Simulation summary

Crystal, Symmetry, Functional, Highest AO figure of merit for longitudinal acoustic waves [10⁻¹⁵ s³/kg], max. Brillouin FOM (n⁷p²/ρv) [10⁻⁹ m² s/kg], Pressure coefficient of the mean refractive index [10⁻³ per GPa], Highest photoelastic stress coefficient [per TPa]
bixbyite In2O3, Ia-3, r2SCAN+rVV10, 3.14, 90.0, -4.56, 3.71
HP-Bi2O3, "P31c, #159", r2SCAN+rVV10, 48.70, 898.3, 29.21, 8.28
rhombohedral ordered InSe0.25S0.75, "R3m, #160", r2SCAN+rVV10, 1006.1, 1816.4, 65.73, 113.33
monoclinic Al2CuNaTe4, "Pc, #7", r2SCAN+rVV10, 10.36, 245.5, 2.67, 47.8
α-V2O5, Pmmn, r2SCAN+D4, 110.47, 1540.4, 38.31, 24.1
tetragonal Ca4SSb2, "I-42d, #122", r2SCAN+rVV10, 25.93, 1563, 19.19, 29.37